Task: estimate the r²SCAN+rVV10 shifted to the HSE06 gap result for monoclinic C10H8N2O4 in C2/c, No. 15.
Answer: refractive index in the long-wavelength limit 1.82, electronic part of the relative permittivity (εel) 3.30, refractive index at a wavelength of 589 nm 1.88, static electronic birefringence 0.367, optical anisotropy Δn (589 nm) 0.453 and Abbe number Vd 16